First-principles data

We ran rev-vdW-DF2//r²SCAN+rVV10 on the reaction Hf(NMe2)4 → Hf(NMe2)3* + NMe2* (Hf(NMe2)4 = tetrakis(dimethylamido)hafnium) at a full inhibitor layer of trichloro(propyl)silane (bound by Si(nPr)Cl3 → SiC3H7* + 3 Cl*; 1.3 per nm²) on bare W(110) surface (surface cell area 1.48 nm²) (remark: not checked against measurements; from a constrained structure, not a true saddle; the inhibitors move aside, over an unknown barrier) and found that its transition-state energy relative to the separated reactants is -0.90 eV, its activation barrier from the adsorbed state is 0.26 eV and its increase in TS energy caused by the inhibitor, relative to the uninhibited surface, each at its best site is 2.10 eV.